Calculated properties

* clean TiN (100) facet, reaction [C4H7O2]* + Ru(EtCp)2 → EtCp* + [C4H7O2]Ru(EtCp)* (Ru(EtCp)2 = bis(ethylcyclopentadienyl)ruthenium) at a full inhibitor layer of butanoic acid (bound by nPrCOOH → C4H7O2* + ½ H2; 5.6 per nm²), at a gas pressure of 10 Pa, in a 1.78 nm² simulation cell: transition-state theory on optB88-vdW//r2SCAN+rVV10 (remark: not checked against measurements; from a constrained structure, not a true saddle; with estimated vibrations) base-10 logarithm of the unimolecular rate constant from the adsorbed state in s⁻¹ at 250 °C -63.6
* clean tungsten (110) surface, reaction [C4H9S]* + MoCp2H2 → H* + [C4H9S]MoH(C5H5)2 (MoCp2H2 = bis(cyclopentadienyl)dihydridomolybdenum) at a full inhibitor layer of butanethiol (bound by BuSH → C4H9S* + ½ H2; 6.1 per nm²), at a gas pressure of 10 Pa, in a 1.48 nm² simulation cell: transition-state theory on rev-vdW-DF2//r2SCAN+rVV10 (remark: not checked against measurements; from a constrained structure, not a true saddle; the final products' energy is unknown; with estimated vibrations) log10 of the net turnover frequency in s⁻¹ at 150 °C, neglecting competing reactions -74.1, log10 of the net turnover frequency in s⁻¹ at 250 °C, neglecting competing reactions -60.1, log10 of the net turnover frequency in s⁻¹ at 350 °C, neglecting competing reactions -50.6
* a-SiO2 slab with 4.1 surface OH per nm², reaction O-H* + MoO2Cl2 → O-MoO2Cl* + HCl at a full inhibitor layer of (dimethylamino)dimethyl(octyl)silane (bound by SiMe2(nOct)(NMe2) + H* → SiC10H23* + C2H7N; 2.8 per nm²), lateral cell area: 1.45 nm²: optB88-vdW//r2SCAN+rVV10 (remark: not checked against measurements; an unconfirmed saddle; one patch of a glass that a learned potential made; the slab has a lower form) apparent activation energy relative to the separated reactants 1.54 eV, Ea from the adsorbed state 2.38 eV
* bare Ru(0001), bis(acetylacetonato)dicarbonylruthenium adsorbed on a full inhibitor layer of acetic acid (bound by AcOH → C2H3O2* + ½ H2; 7.6 per nm²), less one molecule per cell,, 1.57 nm² cell: transition-state theory on rev-vdW-DF2//r2SCAN+rVV10 (remark: not checked against measurements; with estimated vibrations) activation energy of non-dissociative desorption at 250 °C (Arrhenius) 0.64 eV, log10 of the molecular desorption rate constant in s⁻¹ at 150 °C 11.0, log10 of the molecular desorption rate constant in s⁻¹ at 250 °C 12.5
* amorphous HfO2 with 6.7 OH per nm², tris(cyclopentadienyl)lanthanum adsorbed on a full inhibitor layer of aniline (bound by aniline + OH* → C6H6N* + H2O; 4.2 per nm²), 1.19 nm² cell: transition-state theory on HSE06-D3(BJ)//r2SCAN+rVV10 (remark: not checked against measurements; one patch of a glass that a learned potential made; with estimated vibrations) activation energy of non-dissociative desorption at 250 °C (Arrhenius) 0.82 eV, log10 of the molecular desorption rate constant in s⁻¹ at 150 °C 7.8, log10 of the molecular desorption rate constant in s⁻¹ at 250 °C 9.7, log10 of the molecular desorption rate constant in s⁻¹ at 350 °C 10.9
* clean molybdenum (110) surface, AlCl3 adsorbed on a full inhibitor layer of butanethiol (bound by BuSH → C4H9S* + ½ H2; 5.9 per nm²), less one molecule per cell,, at a gas pressure of 10 Pa, in a 1.54 nm² simulation cell: transition-state theory on r2SCAN+rVV10 (remark: not checked against measurements; it binds more strongly between the inhibitors; with estimated vibrations) base-10 logarithm of the equilibrium fractional coverage of the intact adsorbate at 250 °C, without reactions -8.7
* clean copper (111) surface, reaction Ru(tmm)(CO)3 → Ru(tmm)(CO)2* + CO* (Ru(tmm)(CO)3 = tricarbonyl(trimethylenemethane)ruthenium) at a full inhibitor layer of hexafluoroacetylacetone (enol) (bound by Hhfac → C5HO2F6* + ½ H2; 2.7 per nm²), at a gas pressure of 10 Pa, in a 1.48 nm² simulation cell: transition-state theory on rev-vdW-DF2//r2SCAN+rVV10 (remark: not checked against measurements; a higher saddle may lie on the way; a product has no bond to the surface, and might desorb; from a constrained structure, not a true saddle; the inhibitors move aside, over an unknown barrier; the product can fall back, so it assumes a further step that takes 1 s; with estimated vibrations) log10 of the net turnover frequency in s⁻¹ at 150 °C, neglecting competing reactions -26.5
* β-Si3N4(0001) with 6.0 OH/nm² and 6.0 NH/nm², reaction O-H* + Ru(EtCp)(dmpd) → O-Ru(dmpd)* + EtCpH (Ru(EtCp)(dmpd) = (2,4-dimethylpentadienyl)(ethylcyclopentadienyl)ruthenium), at a gas pressure of 10 Pa, in a 1.50 nm² simulation cell: transition-state theory on ωB97M-V//r2SCAN+rVV10 (remark: r2SCAN+rVV10 missed its lab check on sticking probabilities; the slab has a lower form) log10 of the net turnover frequency in s⁻¹ at 150 °C, neglecting competing reactions -14.6, log10 of the net turnover frequency in s⁻¹ at 250 °C, neglecting competing reactions -11.1, log10 of the net turnover frequency in s⁻¹ at 350 °C, neglecting competing reactions -9.3, log10 of the net turnover frequency in s⁻¹ at 450 °C, neglecting competing reactions -8.1
* clean, unfunctionalized surface of amorphous Al2O3, reaction Ru(tmm)(CO)3 → RuC7H6O3* (in which its C bonds to the surface's O; Ru(tmm)(CO)3 = tricarbonyl(trimethylenemethane)ruthenium), at a gas pressure of 10 Pa, in a 1.11 nm² simulation cell: transition-state theory on HSE06-D3(BJ)//r2SCAN+rVV10 (remark: r2SCAN+rVV10 missed its lab check on sticking probabilities; one patch of a glass that a learned potential made; the adsorbed molecule has a nearly broken bond; with estimated vibrations) base-10 logarithm of the unimolecular rate constant from the adsorbed state in s⁻¹ at 250 °C 6.3
* wurtzite CoO(0001) with 5.7 bridging OH per nm² (a model of cobalt's native oxide), reaction Ru(tmm)(CO)3 → C7H5O3Ru* + H* (by C-H scission; Ru(tmm)(CO)3 = tricarbonyl(trimethylenemethane)ruthenium) at a full inhibitor layer of ethanol (bound by EtOH + OH* → C2H5O* + H2O; 5.7 per nm²), 1.40 nm² cell, gas at 10 Pa: transition-state theory on HSE06-D3(BJ)//r2SCAN+rVV10 (remark: not checked against measurements; an unconfirmed saddle; the inhibitors move aside, over an unknown barrier; the product can fall back, so it assumes a further step that takes 1 s; with estimated vibrations) log10 of the net turnover frequency in s⁻¹ at 150 °C, neglecting competing reactions -42.3, log10 of the net turnover frequency in s⁻¹ at 250 °C, neglecting competing reactions -36.8, log10 of the net turnover frequency in s⁻¹ at 350 °C, neglecting competing reactions -33.1
* (0001) facet of hexagonal La2O3 bearing 10.0 hydroxyl (OH) groups per square nanometer, reaction O-H* + Ru(EtCp)2 → O-Ru(EtCp)* + EtCpH (Ru(EtCp)2 = bis(ethylcyclopentadienyl)ruthenium), lateral cell area: 1.20 nm²: ωB97M-V//r2SCAN+rVV10 (remark: not checked against measurements; the slab has a lower form; the surface has many forms, and lower ones may exist) final-state energy with products adsorbed, relative to reactants at infinite separation 1.29 eV, reaction energy between isolated reactants and isolated products 1.93 eV, reaction energy for desorption of the gaseous product 0.64 eV